DFT results

We ran DFT-PBEsol on TiMoInC (P63mc) and found that its resistivity at 300 K is 25.9 μΩ cm. When MgLa4Zn (P4/mmm) is calculated with PET-MAD-S 1.6 (machine-learned potential), the bulk modulus is 30 GPa.